Calculated properties

When an unsupported (110) nanosheet comprising 6 cationic layers of t-ZrO2 (P42/nmc) (each surface loses 1 O per 26 Å² cell and gains 2 Cl per O lost, hkl referred to a 3.6 × 3.6 × 5.2 Å cell) is calculated with r2SCAN on r2SCAN+rVV10 geometries (remark: not checked against measurements), the energy of the crystal that it was cut from relative to the bulk monoclinic (P21/c) phase is 79.8 meV per cation. We ran one-shot HSE06 on r2SCAN+rVV10 orbitals and geometries on a substrate-free Hf0.5Zr0.5O2 film with a thickness of 3 cation layers, cut parallel to the (101) plane of the polar Pca21 crystal (bulk P_s along c, interleaved Hf and Zr atomic layers, nothing adsorbed, faces named from the direction of P_s as cut) (remark: not checked against measurements) and found that its energy of the crystal that it was cut from relative to the bulk monoclinic (P21/c) phase is 66.1 meV per cation. When a free-standing (100) film of 6 cation layers cut from tetragonal (P42/nmc) HfO2 (indexed on a 3.6 × 3.6 × 5.2 Å cell, bare) is calculated with r2SCAN on r2SCAN+rVV10 geometries (remark: not checked against measurements), the energy of the crystal that it was cut from relative to the bulk monoclinic (P21/c) phase is 147.5 meV per cation.